First-principles data

Within r²SCAN and r²SCAN+rVV10, C₄H₇KO₆ (Cc) is found to have a static εr of 4.6.
Rb₂SbF₅ (Cmcm) was studied in r2SCAN, where its static εr equals 6.9.
Within r2SCAN, La₂P₃N₇ (C2/c) is found to have a static εr of 14.5.
Within r2SCAN, PdY₂SrO₅ (P4/mbm) (remark: has imaginary modes) is found to have a static εr of 47.6.
Within r2SCAN, FeGa3 (P42/mnm) is found to have a static εr of 39.7.
ordered ZrSe₀.₅S₁.₅ (C2/m) was studied in r²SCAN and r²SCAN+rVV10, where its static εr equals 31.7.
double perovskite RuErBa₂O₆ was studied in r²SCAN and HSE06, where its static εr equals 24.7.
Within r2SCAN, La2SiO4(CN2) (P-1) is found to have a static εr of 13.6.
Bi2MgO4 (C2/m) was studied in r2SCAN, where its static εr equals 27.6.
Within r2SCAN, Ti₃MgLa₂Ca₂O₁₂ (P1) is found to have a static εr of 113.0. In the lab, La0.5Ca0.5Mg0.25Ti0.75O3 (alloy, Pnma) shows a static permittivity of 43 (ceramic, microwave frequency).
orthorhombic CrNdO₃ was studied in r²SCAN+U and HSE06, where its static εr equals 17.2.
ZnZrNb2O8 (P2) was studied in r2SCAN, where its static εr equals 32.7.
Within r2SCAN, TlNaF₄ (P3₁21) is found to have a static εr of 8.8.
Ba₅P₄ (Pnma) was studied in r²SCAN and r²SCAN+rVV10, where its static εr equals 21.9.
Within r2SCAN, NdRbP₄O₁₂ (C2/c) is found to have a static εr of 7.0.
Lu₂Cs₃Cl₉ (R3̄c) was studied in r²SCAN and r²SCAN+rVV10, where its static εr equals 6.2.